DFT results

With harmonic transition-state theory on RPBE//rev-vdW-DF2, we obtain for oxygen loss from adsorbed N2O (N2O* → N2* + O*) on the Ru(0001) slab carrying 1.9 preadsorbed C5H4Me groups per nm² (simulation cell of 1.59 nm² in the surface plane) a lg(k_fwd/s⁻¹) at 200 °C of 11.9, a lg(k_fwd/s⁻¹) at 300 °C of 12.1, a lg(k_fwd/s⁻¹) at 400 °C of 12.3, a lg(k_rev/s⁻¹) at 300 °C, site-normalised, unit coverages of -13.6 and a log₁₀ of the reaction probability per gas-surface collision at 300 °C, without blocking by the layer of -2.4.
Calculations on HCHO* dissociating into HCO* and H* on Mo (110) precovered with 1.1 methylbenzene per square nanometre (simulation cell of 1.75 nm² in the surface plane) with harmonic transition-state theory on optB88-vdW//rev-vdW-DF2 (remark: the same calculation in rev-vdW-DF2 missed its lab check on clean surfaces' barriers) yield a lg(k_fwd/s⁻¹) at 200 °C of 9.8, a lg(k_fwd/s⁻¹) at 300 °C of 10.4, a lg(k_fwd/s⁻¹) at 400 °C of 10.8 and a lg(k_rev/s⁻¹) at 300 °C, site-normalised, unit coverages of 5.5.
With harmonic transition-state theory on optB88-vdW//rev-vdW-DF2, we obtain for the dissociation of adsorbed CH3OH to adsorbed CH3O and H on Ir(211) with 1.6 preadsorbed acetylacetonate ligands per nm² (1.82 nm² cell, acac: acetylacetonate) (remark: the same calculation in rev-vdW-DF2 missed its lab check on clean surfaces' barriers; the layer has a lower arrangement that the search missed; the barrier may be too high, as the path starts above the reactants' lowest state; the search may have missed a lower arrangement of the layer) a lg(k_fwd/s⁻¹) at 200 °C of 5.6, a lg(k_fwd/s⁻¹) at 300 °C of 6.9, a lg(k_fwd/s⁻¹) at 400 °C of 7.9 and a lg(k_rev/s⁻¹) at 300 °C, site-normalised, unit coverages of 1.5.
Calculations on SiCl2F* ⟶ SiClF* + Cl* on the Si-terminated ZrSi2(021) surface (c < a < b) with harmonic transition-state theory on r2SCAN+rVV10//rev-vdW-DF2 (remark: the same calculation in rev-vdW-DF2 missed its lab check on barriers; the saddle has no imaginary mode on a rigid slab; the barrier may be too low, as DFT didn't follow the whole path) yield a lg(k_fwd/s⁻¹) at 200 °C of 6.3, a lg(k_fwd/s⁻¹) at 300 °C of 7.3, a lg(k_fwd/s⁻¹) at 400 °C of 8.0 and a lg(k_rev/s⁻¹) at 300 °C, site-normalised, unit coverages of 1.2.
With harmonic transition-state theory on r2SCAN+rVV10//rev-vdW-DF2, we obtain for the dissociation step *Al(CH3)F2 → *AlF2 + *CH3 on the (111) facet of Pt (remark: the same calculation in rev-vdW-DF2 missed its lab check on barriers; a bond is so stretched that an adsorbate may be little more than its pieces) a lg(k_fwd/s⁻¹) at 200 °C of 11.6, a lg(k_fwd/s⁻¹) at 300 °C of 11.8 and a lg(k_fwd/s⁻¹) at 400 °C of 11.9.
Calculations on the reaction Ni(cyclo[C(CHCH3)CHCHCHCH])(EtCp)* → Ni(EtCp)* + cyclo[C(CHCH3)CHCHCHCH]* on Al-terminated NiAl(100) with harmonic transition-state theory on RPBE//rev-vdW-DF2 (remark: a bond is so stretched that an adsorbate may be little more than its pieces) yield a lg(k_fwd/s⁻¹) at 200 °C of 4.9, a lg(k_fwd/s⁻¹) at 300 °C of 6.2 and a lg(k_fwd/s⁻¹) at 400 °C of 7.0.
With harmonic transition-state theory on r2SCAN+rVV10//rev-vdW-DF2, we obtain for the reaction OH* → H* + O* on Si/Ti-terminated C54-TiSi2(131) (axes a < b < c) (remark: the same calculation in rev-vdW-DF2 missed its lab check on barriers; the surface itself rearranges) a lg(k_fwd/s⁻¹) at 200 °C of 3.5, a lg(k_fwd/s⁻¹) at 300 °C of 4.9, a lg(k_fwd/s⁻¹) at 400 °C of 5.9 and a lg(k_rev/s⁻¹) at 300 °C, site-normalised, unit coverages of -0.4.
Calculations on the splitting of surface-bound Si3H8 into adsorbed SiH3SiH2SiH2 and one hydrogen adatom on the silicon-terminated (112) face of tetragonal WSi2 precovered with 8.0 chlorine atoms per square nanometer (simulation cell of 1.24 nm² in the surface plane) with harmonic transition-state theory on RPBE//rev-vdW-DF2 (remark: the surface itself rearranges; the layer rearranges into a lower form than its reference; the layer has a lower arrangement that the search missed; counts from the reactant's rearranged layer; the top may be too high, as its layer is in a higher form than the reactant's; may include a further rebuilding of the surface; the reactant is unbound in this method, so this means little) yield a lg(k_fwd/s⁻¹) at 200 °C of -5.1, a lg(k_fwd/s⁻¹) at 300 °C of -2.4 and a lg(k_fwd/s⁻¹) at 400 °C of -0.5.